DFT results

A Cd-on-Sn substitution (Cd(Sn)) in SnZnCu4 (F-43m) (substituted fraction x = 1/4) was studied in HSE06 (remark: doubtful), where its energy of substitution equals 0.44 eV.

A thin (100)-oriented layer of Zn4Ni2Y (about 10 Å thick, orientation given in the ordered crystal's axes, with mercury in place of the outermost zinc) was studied in PBEsol (remark: doubtful), where its N(E) within ~0.2 eV of E_F equals 0.678 states/eV per atom.

Within rVV10, a P-on-C substitution (P(C)) in SnC2O4 (C2/c) (substituted fraction x = 1/12) is found to have a net spin magnetisation per cell of 1 μB and a largest local magnetic moment (spin contribution) of 0.113 μB.

Within r2SCAN, Mn2B (I4/mcm) is found to have a N(E) within ~0.4 eV of E_F of 0.925 states/eV per atom.

Within HSE06, a neutral Mo-on-La antisite defect (Mo(La)) in MoLa2O6 (P2_1/c) (36-atom simulation cell) is found to have an average outward displacement of the defect's nearest neighbors of -0.144 Å and a largest displacement of a host atom of 0.495 Å.

Within PBEsol, InAg4Au (P3m1) (remark: without LO-TO splitting) is found to have a highest optical phonon frequency at Γ of 173 cm⁻¹.

Within r2SCAN, a (001) slab of SnAg4Se5 (I4/m) (film thickness 5.5 Å) is found to have a surface energy γ of 0.30 J/m2.

Within HSE06, CrInCs2I3Cl3 (Fmm2) is found to have a largest local magnetic moment (spin contribution) of 3.025 μB.